Calculated properties

Crystal  Space group  System  Functional  Remark  Result
La-doped HfO2/SiO2 gate stack on Si(001)  -  O atom (bonded to 2 Hf at 2.00 to 2.07 Å and 1 La at 2.46 Å; 0.2 Å into the amorphous HfO2 from the SiO2/HfO2 interface nearest the channel's lower face) in a stack  r²SCAN ΔSCF on HSE06 geometries  atoms' shifts narrowly missed their lab check; one small model of the interface; includes this model's interface dipole  O 1s XPS chemical shift referenced to the mean line in the interior of the amorphous SiO2 above the channel -2.29 eV
hexagonal La2O3  -  nearest-neighbor H_i–O_i pair, charge +1, on the O site with 6 La at 2.73 Å, atom: O with 1 H at 0.98 Å, 6 La at 2.74 to 2.99 Å and 1 O at 3.40 Å, 1.0 Å from the defect  r²SCAN ΔSCF  such values missed their lab check  oxygen 1s core-electron binding energy minus its value at the same site in the defect-free lattice 2.96 eV; O 1s core-level binding energy shift relative to the average over O sites in the perfect crystal 2.70 eV; initial-state component of the oxygen 1s XPS chemical shift, referenced to the same crystallographic site in the defect-free host 1.95 eV; final-state relaxation contribution to the O 1s BE shift from the perfect-lattice value at the same site 1.01 eV
amorphous InGaZnO4 (a-InGaZnO4)  -  O atom (of a hydroxyl; neighbours Ga at 1.98 Å (which has 5 O), In at 2.20 Å (6 O), Zn at 2.30 Å (5 O); H at 0.969 Å; 0.97 Å from the defect) at interstitial H (charge +1; as a hydroxyl; nearest metals Zn at 2.5 Å, Ga at 2.5 Å, In at 2.6 Å, Zn at 2.6 Å and In at 2.9 Å)  HSE06 ΔSCF on r²SCAN geometries  a learned potential made the glass; includes a lasting rearrangement of the glass; without the cell's charged background, about 0.2 eV higher per unit of positive charge  oxygen 1s core-level binding energy minus its mean value in the film without defects 1.68 eV
amorphous phase of In-Ga-Zn-O with 4:1:1 cation stoichiometry  -  O atom (neighbours In at 2.10 Å (which has 5 O), In at 2.20 Å (6 O), In at 2.24 Å (6 O), In at 2.25 Å (6 O); 2.66 Å from the defect) at interstitial H (charge -1; as H on metal; nearest metals Zn at 1.7 Å, In at 2.3 Å, In at 2.4 Å, In at 2.5 Å and In at 3.0 Å)  r²SCAN ΔSCF  not checked against measurements; a learned potential made the glass; usually not the lowest form at this charge; includes a lasting rearrangement of the glass; without the cell's charged background, about 0.2 eV higher per unit of positive charge  oxygen 1s core-level binding energy minus its mean value in the film without defects 0.18 eV
amorphous In-Zn oxide (In:Zn = 1:1)  -  O atom (neighbours Zn at 1.95 Å (which has 4 O), Zn at 1.96 Å (5 O), In at 2.14 Å (4 O), In at 2.62 Å (6 O); 2.73 Å from the defect) at interstitial H (charge -1; as H on metal; nearest metals In at 1.8 Å, Zn at 2.3 Å, Zn at 2.6 Å, Zn at 2.7 Å and In at 3.2 Å)  LAK ΔSCF on r²SCAN geometries  not checked against measurements; a learned potential made the glass; usually not the lowest form at this charge; without the cell's charged background, about 0.2 eV higher per unit of positive charge  oxygen 1s core-level binding energy minus its mean value in the film without defects -0.39 eV
amorphous InGaZn4O7 with an amorphous Al2O3 overlayer  -  O atom (bonded to 1 H at 0.97 Å and 2 Al at 1.87 to 1.88 Å; bonded to the added H; 2.7 Å into the amorphous Al2O3 from the interface) at an O vacancy with added 2 H (charge +4; 1.6 Å into the amorphous Al2O3 from the interface) in a stack  HSE06 ΔSCF  atoms' shifts narrowly missed their lab check; one small model of the interface; includes a wider rearrangement of the stack; atoms move off their sites; the passivant doesn't stay bonded at the defect  O 1s chemical shift relative to the same atom in the absence of the defect 2.98 eV
amorphous phase of In-Ga-Zn-O with 1:1:4 cation stoichiometry  -  O atom (neighbours Ga at 1.84 Å (which has 4 O), Zn at 1.91 Å (4 O), Zn at 1.94 Å (4 O)), defect-free quenched configuration #4  LAK ΔSCF on r²SCAN geometries  not checked against measurements; a learned potential made the glass  oxygen 1s core-level binding energy minus its mean value in the film without defects -0.21 eV
bare Rh(111)  -  O atom (in C2CoNO3; bonded to N) of reacted Co(CO)3(NO) (split into C2CoNO3 (on Rh) and CO (on Rh)), coverage 1.01 per nm²  PBEsol ΔSCF on r²SCAN+rVV10 geometries  not checked against measurements; other products may be lower; a charge-transfer final state, so the main line may lie higher  O 1s core-electron binding energy shift (ΔCEBE) relative to O bound to N in an isolated Co(CO)3(NO) molecule once the adsorbate-free substrate's work function is added -2.69 eV
amorphous phase of In-Ga-Zn-O with 3:2:1 cation stoichiometry  -  O atom (neighbours Ga at 1.83 Å (which has 4 O), In at 2.18 Å (5 O), In at 2.21 Å (5 O); 2.43 Å from the defect) at interstitial H (charge -1; as H on metal; nearest metals Ga at 1.6 Å, In at 2.5 Å, In at 2.7 Å, Ga at 3.2 Å and Ga at 3.3 Å)  LAK ΔSCF on r²SCAN geometries  not checked against measurements; a learned potential made the glass; usually not the lowest form at this charge; includes a lasting rearrangement of the glass; without the cell's charged background, about 0.2 eV higher per unit of positive charge  oxygen 1s core-level binding energy minus its mean value in the film without defects 0.03 eV
α-cristobalite SiO2(101) slab with single (Q3) silanols at a coverage of 4.9 nm⁻²  -  O atom (in C7H12HfNO2; bonded to H, O and Hf; donating an H bond to O) of the adsorbed product of the step O-Hf(C5H5)(NMe2)2* + H2O2 → O-Hf(C5H5)(NMe2)(OOH)* + HNMe2 (earlier: HfCp(NMe2)3 binds at O-H and loses NMe2 as HNMe2), areal coverage of 0.61 per square nanometer  PBEsol ΔSCF on r²SCAN+rVV10 geometries  not checked against measurements; the product may have lower forms; less sure, as electrons probably drifted into a level that the hole pulls down  chemical shift ΔE_b of the O 1s photoelectron line, referred to O attached to H and a second O in gas-phase H2O2 -2.07 eV
bixbyite In2O3  Ia-3  Hf on In's site next to interstitial O, charge +1, on the In site with 6 O at 2.13 to 2.23 Å, atom: O with 1 O at 1.48 Å, 1 Hf at 2.08 Å and 1 In at 2.13 Å, part of the defect  HSE06 ΔSCF on r²SCAN geometries  such values missed their lab check  ΔBE(O 1s) vs. defect-free bulk 2.79 eV
amorphous phase of In-Ga-Zn-O with 2:1:1 cation stoichiometry  -  O atom (of a hydroxyl; neighbours Ga at 2.06 Å (which has 5 O), In at 2.12 Å (5 O), Zn at 2.21 Å (4 O); H at 0.980 Å; 0.98 Å from the defect) at interstitial H (charge -1; as a hydroxyl; nearest metals In at 2.5 Å, Zn at 2.6 Å, Ga at 2.6 Å, In at 2.6 Å and In at 3.0 Å)  HSE06 ΔSCF on r²SCAN geometries  a learned potential made the glass; it may ionize in a larger cell; metals trap two of the electrons, and in HSE06 such forms are almost never as stable as charge +1; includes a lasting rearrangement of the glass; without the cell's charged background, about 0.2 eV higher per unit of positive charge  oxygen 1s core-level binding energy minus its mean value in the film without defects 1.27 eV
TiN(001)/amorphous HfO2/TiN(001) with an excess of 5.2 O atoms nm⁻²  -  O atom (bonded to 1 Al at 1.76 Å and 2 Hf at 2.03 to 2.08 Å; bonded to the added Al; 4.0 Å into the amorphous HfO2 from the electrode's outer plane) at Al on Hf's site (3.1 Å into the amorphous HfO2 from the electrode's outer plane) in a stack  r²SCAN ΔSCF  atoms' shifts narrowly missed their lab check; one small model of the interface; the stack has a lower, rebuilt form; includes a wider rearrangement of the stack  O 1s chemical shift relative to the same atom in the absence of the defect 0.05 eV
amorphous Ga-Zn oxide (Ga:Zn = 5:1)  -  O atom (neighbours Ga at 1.81 Å (which has 4 O), Ga at 1.84 Å (4 O), Zn at 2.12 Å (5 O); 2.68 Å from the defect) at an O vacancy holding one H (charge +1; as H on metal; the missing O was bonded to 3 Ga; nearest metals Ga at 2.0 Å, Ga at 2.4 Å, Ga at 2.5 Å, Ga at 3.1 Å and Zn at 3.5 Å)  LAK ΔSCF on r²SCAN geometries  not checked against measurements; a learned potential made the glass; without the cell's charged background, about 0.2 eV higher per unit of positive charge  oxygen 1s core-level binding energy minus its mean value in the film without defects -0.19 eV
amorphous InGaZnO4 with an amorphous SiO2 overlayer  -  O atom (bonded to 1 Ga at 1.83 Å and 3 Zn at 2.02 to 2.27 Å; 6.9 Å into the amorphous InGaZnO4 from the interface) in a stack  HSE06 ΔSCF  atoms' shifts narrowly missed their lab check; one small model of the interface  core-level shift (CLS) of O 1s from its mean binding energy at interior sites of the amorphous InGaZnO4 0.15 eV
bare (100)-oriented germanium surface with asymmetric dimers in a primitive (2×2) pattern  -  O atom (bonded to H and C) of intact adsorbed HCOOH, areal coverage of 0.78 per square nanometer  HSE06 ΔSCF on r²SCAN+rVV10 geometries  not checked against measurements; less sure, as electrons probably drifted into a level that the hole pulls down  XPS chemical shift of O 1s vs. O bonded to H and C in the free HCOOH molecule -1.77 eV
amorphous phase of In-Ga-Zn-O with 10:1:1 cation stoichiometry  -  O atom (neighbours In at 2.10 Å (which has 5 O), In at 2.10 Å (5 O), In at 2.19 Å (6 O)), defect-free quenched configuration #2  r²SCAN ΔSCF  not checked against measurements; a learned potential made the glass  oxygen 1s core-level binding energy minus its mean value in the film without defects -0.26 eV
O-covered Mo(110) (0.50 ML, threefold sites, 2×1)  -  O atom (bonded to H and C, and to 2 Mo of the surface) of intact adsorbed BuOH, areal coverage of 0.89 per square nanometer  RPBE ΔSCF on r²SCAN+rVV10 geometries  not checked against measurements  core-level O 1s binding-energy shift (relative to O bonded to H and C in gaseous BuOH, after adding the adsorbate-free surface's work function) -0.11 eV
rutile SnO2  P42/mnm, no. 136  Bi_Sn defect, charge +1, atom: O with 2 Sn at 2.09 Å and 1 Bi at 2.10 Å, 2.1 Å from the defect  r²SCAN ΔSCF  such values missed their lab check  ΔBE(O 1s) vs. defect-free bulk 0.57 eV; initial-state component of the oxygen 1s XPS chemical shift, referenced to the defect-free host 0.88 eV; core-hole screening component of the oxygen 1s XPS chemical shift vs. the defect-free crystal -0.31 eV
pristine cobalt (0001) substrate  -  O atom (in Cl3MoO; bonded to Mo, and to 3 Co of the surface) of the adsorbed product of the step MoOCl4 → MoOCl3* + Cl*, areal coverage of 1.19 per square nanometer  r²SCAN ΔSCF on r²SCAN+rVV10 geometries  not checked against measurements; the product may have lower forms  O 1s core-electron binding energy shift (ΔCEBE) relative to O bound to Mo in an isolated MoOCl4 molecule once the adsorbate-free substrate's work function is added -3.94 eV; ΔBE_initial(O 1s) vs. O bonded to Mo in MoOCl4(g), with Φ of the adsorbate-free surface added -1.36 eV; electronic relaxation part of the work-function-corrected oxygen 1s XPS shift vs. O attached to Mo in MoOCl4 vapour (Φ of the adsorbate-free surface added) -2.58 eV
amorphous phase of In-Ga-Zn-O with 5:1:3 cation stoichiometry  -  O atom (neighbours Zn at 1.89 Å (which has 4 O), Zn at 1.98 Å (4 O), In at 2.08 Å (6 O), In at 2.32 Å (6 O)), defect-free quenched configuration #3  HSE06 ΔSCF on r²SCAN geometries  not checked against measurements; a learned potential made the glass  oxygen 1s core-level binding energy minus its mean value in the film without defects -0.15 eV
amorphous phase of In-Ga-Zn-O with 2:2:1 cation stoichiometry  -  O atom (of a hydroxyl; neighbours Zn at 2.01 Å (which has 4 O), In at 2.14 Å (6 O), In at 2.54 Å (6 O); H at 0.981 Å; 0.98 Å from the defect) at interstitial H (charge -1; as a hydroxyl; nearest metals Zn at 2.5 Å, In at 2.7 Å, Zn at 2.7 Å, In at 3.0 Å and Ga at 3.1 Å)  HSE06 ΔSCF on r²SCAN geometries  a learned potential made the glass; metals trap two of the electrons, and in HSE06 such forms are almost never as stable as charge +1; without the cell's charged background, about 0.2 eV higher per unit of positive charge  oxygen 1s core-level binding energy minus its mean value in the film without defects 1.37 eV
monoclinic ZrO2  -  Mo_Zr defect, charge +2, atom: O with 1 Mo at 1.83 Å and 2 Zr at 2.25 to 2.31 Å, 1.8 Å from the defect  r²SCAN ΔSCF  such values missed their lab check  oxygen 1s core-electron binding energy minus its value at the same site in the defect-free lattice 1.36 eV; O 1s core-level binding energy shift relative to the average over O sites in the perfect crystal 1.14 eV; initial-state component of the oxygen 1s XPS chemical shift, referenced to the same crystallographic site in the defect-free host 1.87 eV; final-state relaxation contribution to the O 1s BE shift from the perfect-lattice value at the same site -0.51 eV
amorphous Ga-Zn oxide (Ga:Zn = 1:1)  -  O atom (neighbours Ga at 1.90 Å (which has 3 O), Ga at 1.90 Å (5 O), Ga at 1.91 Å (4 O); H at 2.21 Å; 1.67 Å from the defect) at an O vacancy holding one H (charge -1; as H on metal; the missing O was bonded to 3 Ga; nearest metals Ga at 1.8 Å, Ga at 1.9 Å, Ga at 2.3 Å, Zn at 3.1 Å and Zn at 3.2 Å)  LAK ΔSCF on r²SCAN geometries  not checked against measurements; a learned potential made the glass; metals trap two of the electrons, and in HSE06 such forms are almost never as stable as charge +1; without the cell's charged background, about 0.2 eV higher per unit of positive charge  oxygen 1s core-level binding energy minus its mean value in the film without defects -0.18 eV